When an ordered monolayer of the sulfonic acid C6H6O3S (R-SO3H → RSO3* + ½ H2, R = phenyl) on pristine Al(111) (4.15 molecules per square nanometre, with 2 in the computational cell) is calculated with BEEF-vdW on rev-vdW-DF2 geometries (remark: this kind of calculation missed its lab check; such changes were mostly too negative; a thicker slab binds a little more weakly), the work function difference (coated minus uncoated) is -1.64 eV.
We ran rev-vdW-DF2 on an ordered monolayer of the carboxylic acid C12H24O3 (R-COOH → RCOO* + ½ H2, R = 11-hydroxyundecyl) on pristine Ta(110) (3.72 molecules per square nanometre, with 2 in the computational cell) (remark: this kind of calculation missed its lab check; such changes were mostly too negative; a carboxylate has bent over, and binds through its carbon too) and found that its work function difference (coated minus uncoated) is -1.08 eV.